Relaxed structures from a DFT study of the reaction AlH3(N(CH3)3)* → AlH2(N(CH3)3)* + H* on Al/Rh-terminated RhAl(110) precovered with 5.9 Cl per nm²

They can include metastable forms and reference structures, such as a clean host or a free molecule. Learned potentials proposed many of the starting structures, and made any amorphous part.

A slab (Al32Cl6Rh32), relaxed in rev-vdW-DF2 with the first 32 atoms held:
70
Lattice="10.3569 0 0 -3.4523 9.7646 0 0 0 25" pbc="T T F"
Rh 0.863 1.221 6
Al 3.452 1.221 6
Rh 6.042 1.221 6
Al 8.631 1.221 6
Al 0 3.662 6
Rh 2.589 3.662 6
Al 5.178 3.662 6
Rh 7.768 3.662 6
Rh -0.863 6.103 6
Al 1.726 6.103 6
Rh 4.315 6.103 6
Al 6.905 6.103 6
Al -1.726 8.544 6
Rh 0.863 8.544 6
Al 3.452 8.544 6
Rh 6.042 8.544 6
Al 0 0 8.114
Rh 2.589 0 8.114
Al 5.178 0 8.114
Rh 7.768 0 8.114
Rh -0.863 2.441 8.114
Al 1.726 2.441 8.114
Rh 4.315 2.441 8.114
Al 6.905 2.441 8.114
Al -1.726 4.882 8.114
Rh 0.863 4.882 8.114
Al 3.452 4.882 8.114
Rh 6.042 4.882 8.114
Rh -2.589 7.324 8.114
Al 0 7.324 8.114
Rh 2.589 7.324 8.114
Al 5.179 7.324 8.114
Rh 0.855 1.227 10.214
Al 3.444 1.229 10.209
Rh 6.032 1.219 10.192
Al 8.627 1.212 10.225
Rh 2.585 3.669 10.219
Al 5.187 3.665 10.24
Rh 7.779 3.67 10.206
Rh -0.874 6.107 10.226
Al 1.72 6.093 10.209
Rh 4.325 6.088 10.193
Al 6.915 6.117 10.238
Rh 0.864 8.542 10.203
Al 3.435 8.538 10.226
Al -1.719 8.554 10.236
Rh 6.036 8.557 10.188
Al -0.013 3.669 10.256
Rh 2.616 0.042 12.197
Rh 4.354 2.388 12.22
Rh 9.384 2.428 12.246
Rh 0.825 4.947 12.24
Rh 2.532 7.297 12.2
Rh 7.703 7.431 12.245
Rh 4.317 9.696 12.224
Al 6.858 2.462 12.337
Rh 6.006 4.975 12.256
Al 1.646 2.505 12.376
Al 3.518 4.847 12.413
Al -0.022 7.336 12.443
Al 5.162 7.336 12.352
Al -0.006 0.018 12.483
Al -1.7 4.854 12.516
Al 1.724 9.751 12.473
Cl 2.876 2.028 14.277
Cl 2.363 5.53 14.296
Cl 9.925 1.198 14.416
Cl 7.297 4.68 14.405
Cl -1.17 7.682 14.389
Cl 2.919 9.741 14.431
